Relaxed structures from a DFT study of interstitial O near the interface of SiO2 on Si(001) (model 3)

They can include metastable forms and reference structures, such as a clean host or a free molecule. Learned potentials proposed many of the starting structures, and made any amorphous part.

A periodic cell (H6O70Si133), relaxed in r2SCAN:
209
Lattice="10.8886 0 0 0 10.8886 0 0.5359 0.1607 30.0152" pbc="T T T"
O 2.816 8.192 0.148
O 8.323 2.705 0.253
Si 4.407 4.107 0.638
Si 1.659 7.105 0.607
Si 3.935 9.317 0.618
Si 1.283 1.296 0.719
Si 9.144 9.098 0.742
Si 7.252 1.564 0.78
Si 9.434 3.776 0.841
Si 7.457 7.376 0.766
Si 2.822 5.41 1.844
Si 5.581 8.209 1.936
Si 2.83 0.033 1.963
Si 8.325 5.519 1.972
Si 0.096 8.21 1.971
Si 5.68 2.771 2.061
Si 8.306 10.842 2.096
Si 0.049 2.623 2.184
Si 4.232 1.379 3.324
Si 1.498 4.087 3.323
Si 4.227 6.758 3.257
Si 1.463 9.566 3.347
Si 6.99 4.16 3.402
Si 9.723 6.787 3.376
Si 6.848 9.56 3.405
Si 9.638 1.26 3.517
Si 2.859 8.146 4.632
Si 2.865 2.733 4.688
Si 0.172 5.43 4.736
Si 5.564 5.465 4.72
Si 8.287 8.162 4.688
Si 5.539 0.034 4.76
Si 8.299 2.729 4.756
Si 0.153 10.844 4.817
Si 1.514 1.373 6.089
Si 6.924 1.381 6.108
Si 4.22 4.083 6.072
Si 9.689 4.067 6.09
Si 1.531 6.804 6.068
Si 6.939 6.815 6.077
Si 4.184 9.508 6.054
Si 9.641 9.486 6.107
Si 2.876 5.442 7.445
Si 8.307 5.428 7.419
Si 0.139 8.134 7.433
Si 5.568 8.177 7.428
Si 2.847 10.873 7.429
Si 8.299 10.888 7.448
Si 0.149 2.715 7.458
Si 5.572 2.736 7.451
Si 4.207 1.355 8.774
Si 9.671 1.353 8.818
Si 1.509 4.077 8.808
Si 6.958 4.079 8.803
Si 4.238 6.803 8.813
Si 9.676 6.766 8.784
Si 1.486 9.512 8.791
Si 6.921 9.534 8.799
Si 8.293 8.129 10.104
Si 5.562 10.919 10.143
Si 2.869 2.701 10.153
Si 8.312 2.721 10.179
Si 5.612 5.438 10.165
Si 11.037 5.429 10.165
Si 2.854 8.165 10.158
Si 11.028 10.861 10.165
Si 1.519 1.328 11.521
Si 6.901 1.382 11.525
Si 4.238 4.067 11.498
Si 9.698 4.071 11.539
Si 1.506 6.795 11.53
Si 6.993 6.778 11.535
Si 9.624 9.479 11.463
Si 4.215 9.55 11.502
Si 10.964 8.132 12.843
Si 5.619 8.21 12.806
Si 8.222 10.806 12.787
Si 11.06 2.684 12.863
Si 5.574 2.767 12.927
Si 2.889 5.409 12.859
Si 8.369 5.436 12.934
Si 2.91 10.898 12.931
Si 9.592 1.267 14.048
Si 1.576 4.017 14.22
Si 4.312 6.804 14.161
Si 1.362 9.538 14.184
Si 4.276 1.367 14.332
Si 6.956 4.133 14.3
Si 9.715 6.801 14.343
Si 6.923 9.49 14.274
Si 3.016 8.368 15.251
Si 8.292 2.583 15.448
Si 10.928 10.944 15.542
Si 11.137 5.373 15.562
Si 5.807 5.75 15.642
Si 3.111 2.9 15.671
Si 8.318 8.186 15.668
Si 5.617 10.869 15.691
O 0.895 1.21 16.242
Si 9.953 3.67 16.605
Si 4.255 4.567 16.79
Si 3.979 9.622 16.902
Si 9.495 9.731 16.937
Si 7.312 1.091 16.98
O 2.56 2.502 17.174
O 3.086 5.586 17.346
Si 6.929 7.12 17.264
Si 0.899 2.48 17.46
H 2.995 10.563 17.501
O 8.392 10.841 17.49
Si 1.465 5.485 17.605
H 9.316 4.299 17.764
O 5.084 3.92 18.029
O 10.162 8.882 18.177
O 6.831 1.949 18.282
O 1.09 4.087 18.319
O 1.079 6.861 18.398
Si 5.36 8.503 18.398
O 0.375 1.504 18.67
Si 6.306 3.354 18.901
O 7.51 4.436 19.027
O 9.502 6.418 19.026
Si 10.65 7.565 19.014
Si 7.937 6.002 19.182
O 5.921 9.814 19.238
O 4.755 7.484 19.538
Si 10.864 1.291 20.198
O 5.723 3.099 20.367
O 9.252 1.143 20.465
O 11.041 8.099 20.488
O 7.646 6.372 20.748
Si 5.591 10.387 20.732
O 0.631 10.765 20.697
O 4.595 0.764 20.776
O 0.495 2.56 21.02
O 3.144 2.91 21.05
Si 4.516 7.642 21.144
Si 4.621 2.318 21.243
Si 10.895 9.439 21.383
O 6.98 10.863 21.379
O 1.521 4.941 21.513
O 2.99 7.226 21.466
O 4.859 9.18 21.536
Si 8.546 0.222 21.604
O 9.304 9.678 21.618
Si 1.716 3.324 21.714
O 5.461 6.678 22.02
Si 6.96 6.111 22.196
Si 2.296 6.071 22.364
O 6.942 4.539 22.613
O 5.155 2.515 22.767
O 0.748 9.206 22.796
O 8.73 0.929 23.04
O 3.459 5.26 23.149
O 1.612 2.846 23.25
O 7.668 6.944 23.391
O 1.353 6.743 23.481
Si 6.173 3.481 23.583
H 2.105 3.299 23.94
Si 0.636 8.103 23.968
O 9.99 7.754 24.243
O 7.19 2.543 24.416
Si 8.089 1.199 24.488
O 5.338 4.349 24.669
Si 3.932 5.13 24.675
Si 8.566 7.21 24.71
O 7.193 10.795 24.933
O 4.075 6.586 25.342
O 1.303 8.667 25.311
O 2.766 4.233 25.367
O 9.32 1.453 25.507
O 8.731 5.807 25.519
O 7.941 8.348 25.691
O 5.43 8.85 25.757
Si 6.888 9.555 25.938
H 2.837 10.606 25.865
O 0.755 2.703 26.194
Si 4.538 7.674 26.446
Si 2.135 9.457 26.446
Si 10.145 2.239 26.645
Si 2.038 3.569 26.646
O 9.338 3.607 26.999
Si 8.964 5.188 26.996
O 3.225 8.399 27.06
O 3.12 2.605 27.357
O 5.283 4.16 27.43
O 6.951 10.182 27.439
O 1.644 4.783 27.628
O 5.385 6.846 27.566
O 1.114 9.992 27.585
O 5.391 1.448 27.736
O 10.182 6.023 27.7
O 7.596 5.376 27.83
O 10.323 1.187 27.874
Si 4.577 2.815 28.019
Si 6.015 5.452 28.11
Si 6.159 0.229 28.494
Si 0.573 5.531 28.571
Si 11.01 10.781 28.583
O 9.914 9.737 29.181
O 1.36 6.739 29.302
H 7.712 7.296 29.348
O 5.094 10.19 29.293
O 7.21 0.921 29.499
O 4.431 3.097 29.61
O 10.908 4.451 29.629
H 2.351 2.39 29.739
O 5.77 5.353 29.719
O 0.916 0.366 29.907

A periodic cell (H6O70Si133), relaxed in HSE06:
209
Lattice="10.8886 0 0 0 10.8886 0 0.5359 0.1607 30.0152" pbc="T T T"
O 2.824 8.202 0.184
O 8.325 2.724 0.282
Si 1.667 7.112 0.629
Si 1.297 1.295 0.739
Si 4.402 4.125 0.661
Si 3.944 9.323 0.653
Si 7.256 1.579 0.797
Si 7.467 7.396 0.806
Si 9.158 9.116 0.773
Si 9.44 3.791 0.864
Si 2.828 5.431 1.876
Si 2.837 0.044 1.992
Si 8.332 5.536 2
Si 0.102 8.222 1.993
Si 5.588 8.225 1.972
Si 5.681 2.787 2.076
Si 8.309 10.862 2.116
Si 0.056 2.633 2.195
Si 4.231 1.405 3.346
Si 1.495 4.106 3.341
Si 4.228 6.782 3.285
Si 6.985 4.184 3.419
Si 9.723 6.812 3.399
Si 1.462 9.586 3.368
Si 6.849 9.587 3.427
Si 9.637 1.286 3.535
Si 2.863 2.76 4.708
Si 5.564 5.491 4.741
Si 2.86 8.175 4.651
Si 8.287 8.191 4.705
Si 5.539 0.066 4.777
Si 8.298 2.76 4.768
Si 0.172 5.457 4.75
Si 0.15 10.871 4.832
Si 1.505 1.405 6.103
Si 6.92 1.419 6.118
Si 4.213 4.12 6.09
Si 9.684 4.103 6.101
Si 1.526 6.84 6.076
Si 6.935 6.85 6.093
Si 4.179 9.544 6.069
Si 9.635 9.521 6.123
Si 8.304 5.467 7.43
Si 0.136 8.17 7.442
Si 5.563 8.216 7.44
Si 2.84 10.909 7.441
Si 8.29 0.041 7.456
Si 0.141 2.756 7.468
Si 5.569 2.774 7.46
Si 2.866 5.487 7.455
Si 4.197 1.401 8.777
Si 9.654 1.401 8.823
Si 1.501 4.124 8.812
Si 6.95 4.123 8.81
Si 9.671 6.809 8.792
Si 4.221 6.854 8.823
Si 1.476 9.55 8.802
Si 6.912 9.582 8.806
Si 5.537 0.072 10.145
Si 8.291 8.181 10.103
Si 2.867 2.759 10.152
Si 8.291 2.764 10.192
Si 5.599 5.489 10.16
Si 11.03 5.471 10.172
Si 2.842 8.214 10.181
Si 11.021 10.92 10.157
Si 1.521 1.388 11.502
Si 6.857 1.432 11.528
Si 4.234 4.127 11.506
Si 9.679 4.123 11.544
Si 1.497 6.826 11.545
Si 6.96 6.852 11.513
Si 9.622 9.544 11.453
Si 4.19 9.62 11.524
Si 11.061 2.73 12.846
Si 5.579 8.247 12.808
Si 10.971 8.207 12.828
Si 8.182 10.85 12.762
Si 2.857 0.082 12.942
Si 2.914 5.472 12.887
Si 8.319 5.502 12.897
Si 5.538 2.816 12.952
Si 9.577 1.307 13.992
Si 1.591 4.048 14.218
Si 4.285 6.915 14.198
Si 1.442 9.537 14.181
Si 6.94 4.198 14.287
Si 9.66 6.886 14.264
Si 6.891 9.54 14.251
Si 4.212 1.444 14.375
Si 8.346 2.682 15.408
Si 11.15 5.505 15.438
Si 10.836 10.846 15.413
Si 2.835 8.216 15.512
Si 5.762 5.776 15.648
Si 8.255 8.212 15.66
Si 5.599 10.933 15.659
Si 3.047 2.967 15.793
O 0.75 1.2 16.114
Si 9.786 4.066 16.59
Si 7.276 1.204 16.895
Si 4.213 4.652 16.873
Si 1.787 6.607 16.861
Si 4.036 9.655 16.88
Si 9.389 9.786 16.922
O 2.405 2.534 17.291
H 8.839 4.965 17.26
Si 6.922 7.116 17.286
O 2.986 5.625 17.392
O 8.353 10.966 17.424
Si 0.888 2.011 17.49
O 10.72 3.222 17.647
H 3.106 10.588 17.577
O 6.752 2.071 18.17
O 5.039 4.099 18.165
O 1.042 7.238 18.159
O 9.964 9.013 18.251
Si 5.37 8.529 18.398
O 0.578 1.008 18.704
Si 6.302 3.434 18.912
O 9.577 6.466 19.034
Si 10.623 7.708 18.97
O 7.561 4.451 19.059
Si 8.009 6.021 19.194
O 5.991 9.79 19.264
O 4.72 7.522 19.531
Si 11.002 1.145 20.246
O 5.797 3.072 20.382
O 11.107 8.152 20.446
O 9.393 1.05 20.5
O 4.694 0.731 20.817
O 0.649 2.563 20.764
O 7.743 6.361 20.776
Si 5.679 10.348 20.757
O 0.773 10.747 20.973
O 3.239 2.868 21.075
Si 4.55 7.634 21.144
Si 4.716 2.283 21.268
O 7.084 10.808 21.379
O 1.621 4.913 21.452
O 3.035 7.224 21.526
Si 10.981 9.376 21.492
Si 8.638 0.171 21.647
Si 1.783 3.296 21.638
O 4.942 9.151 21.569
O 9.396 9.634 21.727
O 5.508 6.631 21.957
Si 7.006 6.096 22.197
Si 2.361 6.019 22.367
O 6.987 4.532 22.64
O 5.24 2.483 22.787
O 0.816 9.044 22.883
O 8.773 0.928 23.059
O 1.528 2.802 23.148
O 3.521 5.205 23.144
O 7.657 6.936 23.421
O 1.384 6.596 23.51
Si 6.229 3.469 23.609
H 1.98 3.227 23.882
Si 0.664 7.937 24.038
O 10.013 7.602 24.265
O 7.251 2.542 24.442
Si 8.131 1.189 24.508
O 5.365 4.308 24.692
Si 3.961 5.091 24.682
Si 8.558 7.171 24.742
O 7.227 10.793 24.949
O 4.11 6.551 25.342
O 2.773 4.212 25.357
O 1.292 8.479 25.405
O 9.363 1.431 25.524
O 8.665 5.779 25.575
O 7.992 8.363 25.692
O 5.477 8.816 25.748
H 2.771 10.503 25.782
Si 6.917 9.55 25.949
O 0.78 2.699 26.194
Si 4.585 7.642 26.438
Si 2.135 9.368 26.459
Si 10.182 2.222 26.659
Si 2.057 3.57 26.652
O 9.366 3.583 27.016
Si 8.973 5.158 27.036
O 3.283 8.373 27.065
O 3.14 2.617 27.37
O 6.943 10.183 27.447
O 5.32 4.142 27.459
O 5.442 6.819 27.549
O 1.653 4.776 27.635
O 1.143 9.943 27.604
O 10.202 6.005 27.7
O 5.385 1.442 27.781
O 10.38 1.162 27.875
O 7.631 5.331 27.912
Si 4.587 2.817 28.051
Si 6.044 5.435 28.141
Si 6.17 0.227 28.521
Si 0.59 5.528 28.584
Si 11.051 10.757 28.597
O 9.943 9.738 29.21
O 1.382 6.729 29.319
O 5.122 10.188 29.335
H 7.716 7.313 29.391
O 7.226 0.929 29.513
O 4.42 3.122 29.633
O 10.911 4.467 29.65
O 5.757 5.369 29.739
H 2.372 2.39 29.766
O 0.963 0.354 29.909

A periodic cell (H6O70Si133, charge -1, net moment 1 μB), relaxed in HSE06:
209
Lattice="10.8886 0 0 0 10.8886 0 0.5359 0.1607 30.0152" pbc="T T T"
O 2.824 8.191 0.177
O 8.319 2.712 0.284
Si 1.669 7.103 0.634
Si 3.939 9.316 0.65
Si 1.291 1.292 0.734
Si 4.415 4.118 0.654
Si 7.253 1.567 0.805
Si 7.471 7.384 0.804
Si 9.158 9.108 0.769
Si 9.431 3.779 0.871
Si 2.836 5.417 1.87
Si 2.827 0.028 1.988
Si 8.329 5.523 2.005
Si 0.103 8.21 1.993
Si 5.588 8.213 1.963
Si 5.678 2.773 2.078
Si 8.31 10.847 2.117
Si 0.054 2.62 2.196
Si 4.23 1.382 3.341
Si 1.503 4.089 3.336
Si 4.235 6.766 3.28
Si 6.986 4.164 3.421
Si 9.728 6.793 3.398
Si 1.464 9.567 3.37
Si 6.852 9.566 3.425
Si 9.642 1.266 3.535
Si 2.864 8.152 4.648
Si 2.866 2.737 4.703
Si 0.179 5.434 4.748
Si 5.566 5.471 4.739
Si 8.29 8.168 4.702
Si 5.54 0.042 4.774
Si 8.3 2.735 4.767
Si 0.154 10.849 4.833
Si 1.514 1.38 6.102
Si 6.926 1.389 6.116
Si 4.218 4.091 6.084
Si 9.691 4.074 6.097
Si 1.536 6.814 6.075
Si 6.941 6.822 6.091
Si 4.186 9.515 6.067
Si 9.641 9.493 6.119
Si 8.31 5.435 7.425
Si 0.142 8.14 7.438
Si 5.569 8.184 7.439
Si 2.848 10.878 7.438
Si 0.148 2.725 7.466
Si 5.572 2.744 7.456
Si 2.876 5.456 7.451
Si 8.297 10.896 7.454
Si 4.208 1.364 8.775
Si 9.669 1.36 8.82
Si 1.506 4.097 8.806
Si 6.958 4.086 8.805
Si 4.237 6.812 8.822
Si 9.678 6.775 8.787
Si 1.484 9.517 8.797
Si 6.923 9.544 8.806
Si 2.866 2.721 10.136
Si 8.296 8.134 10.104
Si 5.557 10.924 10.145
Si 8.307 2.726 10.178
Si 5.616 5.447 10.167
Si 11.037 5.444 10.17
Si 2.851 8.172 10.165
Si 11.027 10.871 10.164
Si 1.527 1.35 11.495
Si 6.897 1.387 11.523
Si 4.236 4.075 11.489
Si 9.69 4.082 11.531
Si 1.504 6.804 11.542
Si 6.988 6.796 11.533
Si 9.629 9.483 11.461
Si 4.208 9.564 11.502
Si 11.055 2.689 12.837
Si 5.589 8.197 12.805
Si 8.213 10.8 12.777
Si 5.564 2.769 12.92
Si 2.906 5.422 12.857
Si 8.362 5.447 12.925
Si 10.979 8.164 12.857
Si 2.88 10.915 12.904
Si 9.596 1.264 14.019
Si 1.575 4.017 14.186
Si 4.273 6.852 14.17
Si 1.428 9.553 14.176
Si 4.266 1.356 14.313
Si 6.941 4.144 14.283
Si 9.718 6.807 14.323
Si 6.902 9.485 14.254
Si 8.282 2.58 15.403
Si 2.82 8.179 15.409
Si 11.137 5.366 15.529
Si 10.929 10.922 15.5
Si 3.089 2.893 15.642
Si 5.771 5.752 15.616
Si 8.292 8.167 15.64
Si 5.586 10.842 15.684
O 0.847 1.184 16.256
Si 9.937 3.669 16.55
Si 4.242 4.546 16.769
Si 7.299 1.075 16.923
Si 3.959 9.566 16.858
Si 9.48 9.716 16.881
O 2.515 2.505 17.135
Si 6.904 7.108 17.245
Si 0.86 2.48 17.432
O 3.074 5.535 17.368
O 8.381 10.827 17.434
H 3.033 10.52 17.529
Si 1.449 5.458 17.579
H 9.288 4.322 17.691
O 5.085 3.885 17.994
O 10.147 8.864 18.125
O 6.841 1.935 18.238
O 1.048 4.075 18.3
O 1.052 6.83 18.375
Si 5.338 8.5 18.375
O 0.345 1.531 18.673
Si 6.307 3.329 18.859
O 7.501 4.418 19.009
O 9.478 6.42 19.014
Si 10.632 7.557 18.967
Si 7.919 5.986 19.151
O 5.918 9.795 19.236
O 4.766 7.478 19.541
Si 10.855 1.299 20.193
O 5.724 3.067 20.329
O 11.028 8.106 20.439
O 9.248 1.159 20.492
O 7.639 6.338 20.731
Si 5.589 10.371 20.716
O 0.616 10.766 20.675
O 4.591 0.746 20.776
O 0.505 2.541 21.045
O 3.153 2.9 21.049
Si 4.53 7.638 21.137
Si 4.629 2.302 21.217
Si 10.882 9.434 21.338
O 6.974 10.856 21.371
O 1.532 4.922 21.543
O 3.008 7.209 21.47
O 4.859 9.175 21.538
Si 8.538 0.212 21.597
O 9.295 9.672 21.59
Si 1.731 3.305 21.721
O 5.481 6.693 22.033
Si 6.973 6.107 22.183
Si 2.304 6.068 22.367
O 6.934 4.544 22.627
O 5.166 2.508 22.739
O 0.728 9.197 22.756
O 8.719 0.884 23.053
O 3.462 5.271 23.169
O 1.646 2.819 23.258
O 7.711 6.928 23.376
O 1.354 6.753 23.472
Si 6.166 3.47 23.569
H 2.112 3.298 23.944
Si 0.644 8.118 23.944
O 10.009 7.77 24.276
O 7.188 2.534 24.398
Si 8.085 1.194 24.488
O 5.321 4.307 24.672
Si 3.936 5.121 24.687
Si 8.579 7.217 24.705
O 7.186 10.807 24.971
O 1.337 8.712 25.262
O 2.755 4.249 25.384
O 4.109 6.568 25.36
O 9.319 1.471 25.5
O 8.747 5.825 25.535
O 7.932 8.354 25.674
O 5.43 8.848 25.79
H 2.863 10.619 25.91
Si 6.885 9.557 25.957
O 0.762 2.701 26.213
Si 2.14 9.459 26.44
Si 4.541 7.664 26.462
Si 10.147 2.241 26.643
Si 2.041 3.572 26.661
O 9.348 3.614 26.999
Si 8.977 5.196 27.004
O 3.212 8.379 27.049
O 3.136 2.618 27.363
O 5.313 4.153 27.447
O 6.944 10.178 27.461
O 5.381 6.84 27.589
O 1.095 9.973 27.568
O 1.64 4.769 27.656
O 10.195 6.019 27.716
O 5.389 1.447 27.773
O 7.607 5.388 27.834
O 10.318 1.173 27.859
Si 4.587 2.822 28.037
Si 6.029 5.452 28.127
Si 6.162 0.228 28.522
Si 0.577 5.526 28.598
Si 11.015 10.778 28.579
O 9.93 9.745 29.208
O 1.374 6.724 29.33
O 5.104 10.192 29.329
H 7.73 7.294 29.387
O 7.214 0.924 29.521
O 4.426 3.123 29.619
O 10.896 4.461 29.655
O 5.79 5.35 29.732
H 2.39 2.395 29.782
O 0.946 0.383 29.875

A periodic cell (H6O70Si133, charge -2), relaxed in HSE06:
209
Lattice="10.8886 0 0 0 10.8886 0 0.5359 0.1607 30.0152" pbc="T T T"
O 2.823 8.196 0.174
O 8.319 2.716 0.282
Si 1.668 7.108 0.634
Si 1.291 1.3 0.734
Si 4.414 4.123 0.654
Si 3.939 9.32 0.652
Si 7.251 1.572 0.806
Si 7.472 7.39 0.807
Si 9.16 9.115 0.771
Si 9.428 3.785 0.875
Si 2.836 5.423 1.871
Si 2.827 0.036 1.987
Si 8.33 5.529 2.009
Si 0.105 8.216 1.995
Si 5.589 8.22 1.965
Si 5.678 2.78 2.079
Si 8.31 10.854 2.119
Si 0.053 2.626 2.197
Si 4.232 1.388 3.344
Si 1.504 4.094 3.339
Si 4.237 6.771 3.282
Si 6.987 4.17 3.425
Si 9.731 6.799 3.402
Si 1.467 9.575 3.372
Si 6.854 9.573 3.429
Si 9.643 1.272 3.538
Si 2.869 8.161 4.649
Si 2.87 2.745 4.707
Si 5.569 5.478 4.744
Si 8.294 8.175 4.708
Si 5.544 0.049 4.778
Si 8.304 2.743 4.772
Si 0.184 5.442 4.753
Si 0.159 10.858 4.836
Si 1.519 1.388 6.108
Si 6.93 1.397 6.123
Si 4.222 4.099 6.09
Si 9.696 4.081 6.102
Si 1.542 6.824 6.079
Si 6.946 6.829 6.097
Si 4.191 9.522 6.073
Si 9.648 9.501 6.125
Si 8.318 5.443 7.432
Si 0.15 8.149 7.446
Si 5.577 8.192 7.447
Si 2.854 10.887 7.445
Si 0.155 2.735 7.473
Si 5.579 2.753 7.463
Si 2.884 5.468 7.457
Si 8.305 10.904 7.46
Si 4.214 1.374 8.782
Si 9.678 1.367 8.828
Si 1.512 4.113 8.81
Si 6.966 4.095 8.814
Si 4.247 6.82 8.834
Si 9.686 6.784 8.794
Si 1.494 9.525 8.807
Si 6.933 9.551 8.813
Si 2.872 2.738 10.139
Si 8.305 8.141 10.116
Si 5.566 10.932 10.149
Si 8.317 2.734 10.186
Si 5.629 5.455 10.182
Si 11.047 5.458 10.181
Si 2.862 8.181 10.179
Si 11.038 10.882 10.175
Si 1.542 1.366 11.501
Si 6.906 1.393 11.53
Si 4.242 4.087 11.501
Si 9.699 4.092 11.54
Si 9.646 9.484 11.472
Si 4.225 9.574 11.512
Si 1.512 6.815 11.56
Si 6.996 6.808 11.554
Si 11.066 2.701 12.845
Si 5.581 8.191 12.827
Si 8.224 10.803 12.778
Si 5.572 2.775 12.928
Si 2.935 5.453 12.876
Si 8.378 5.457 12.942
Si 11.015 8.198 12.883
Si 2.885 10.923 12.904
Si 9.611 1.262 14.02
Si 1.595 4.034 14.186
Si 4.208 6.942 14.223
Si 1.526 9.531 14.209
Si 4.287 1.345 14.318
Si 6.939 4.156 14.291
Si 9.755 6.812 14.334
Si 6.912 9.489 14.255
Si 8.278 2.571 15.398
Si 10.964 10.896 15.471
Si 3.096 2.886 15.634
Si 0.285 5.378 15.557
Si 5.737 5.774 15.599
Si 2.577 7.963 15.577
Si 8.301 8.154 15.636
Si 5.576 10.805 15.706
O 0.834 1.176 16.253
Si 9.935 3.669 16.523
Si 4.253 4.527 16.773
Si 3.895 9.474 16.77
Si 7.314 1.044 16.918
Si 9.511 9.693 16.863
O 2.504 2.501 17.12
Si 6.892 7.103 17.232
Si 0.847 2.47 17.421
O 8.414 10.807 17.423
O 3.095 5.456 17.465
H 3.061 10.472 17.504
Si 1.462 5.42 17.617
H 9.285 4.323 17.665
O 5.135 3.831 17.953
O 10.177 8.84 18.116
O 6.89 1.897 18.258
O 1.033 4.034 18.33
Si 5.303 8.503 18.328
O 1.061 6.768 18.456
O 0.336 1.509 18.663
Si 6.341 3.297 18.846
O 7.517 4.401 19.023
O 9.467 6.418 19.021
Si 10.638 7.535 18.972
Si 7.91 5.979 19.131
O 5.885 9.796 19.208
O 4.762 7.476 19.524
Si 10.847 1.291 20.178
O 5.73 3.054 20.316
O 9.24 1.157 20.487
O 11.005 8.098 20.454
O 7.626 6.337 20.721
Si 5.572 10.366 20.686
O 0.604 10.762 20.681
O 4.576 0.742 20.778
O 0.501 2.53 21.039
O 3.154 2.909 21.044
Si 4.524 7.638 21.111
Si 4.629 2.301 21.2
Si 10.866 9.432 21.337
O 6.96 10.848 21.346
O 1.52 4.919 21.537
O 3.002 7.21 21.461
O 4.851 9.173 21.525
Si 8.52 0.212 21.582
O 9.281 9.675 21.606
Si 1.724 3.301 21.703
O 5.467 6.695 22.027
Si 6.961 6.113 22.165
Si 2.295 6.069 22.349
O 6.928 4.552 22.627
O 5.163 2.511 22.729
O 0.714 9.202 22.76
O 8.687 0.894 23.04
O 1.642 2.821 23.246
O 3.449 5.272 23.162
O 7.697 6.933 23.369
O 1.347 6.752 23.461
Si 6.156 3.475 23.56
H 2.121 3.3 23.922
Si 0.635 8.114 23.935
O 10.002 7.763 24.276
O 7.174 2.544 24.404
Si 8.071 1.204 24.479
O 5.307 4.309 24.665
Si 3.927 5.127 24.675
Si 8.566 7.219 24.694
O 7.177 10.817 24.974
O 1.327 8.698 25.261
O 2.748 4.261 25.386
O 4.104 6.574 25.351
O 9.313 1.479 25.486
O 8.732 5.83 25.532
O 7.926 8.36 25.667
O 5.425 8.855 25.789
H 2.853 10.614 25.893
Si 6.881 9.563 25.954
O 0.759 2.704 26.209
Si 2.132 9.455 26.431
Si 4.537 7.667 26.454
Si 10.141 2.244 26.632
Si 2.037 3.578 26.658
O 9.344 3.618 26.991
Si 8.973 5.2 26.999
O 3.208 8.382 27.044
O 3.135 2.624 27.358
O 5.314 4.155 27.442
O 6.941 10.18 27.461
O 5.379 6.841 27.579
O 1.091 9.976 27.559
O 1.635 4.768 27.659
O 10.193 6.023 27.708
O 10.311 1.173 27.846
O 5.384 1.448 27.77
O 7.606 5.391 27.835
Si 4.585 2.826 28.034
Si 6.027 5.455 28.123
Si 6.161 0.232 28.523
Si 0.572 5.531 28.598
Si 11.014 10.784 28.572
O 9.933 9.752 29.207
O 1.371 6.729 29.328
O 5.104 10.195 29.328
H 7.733 7.3 29.389
O 7.213 0.932 29.517
O 4.426 3.13 29.615
O 10.887 4.468 29.653
O 5.784 5.356 29.726
H 2.392 2.406 29.786
O 0.952 0.397 29.859
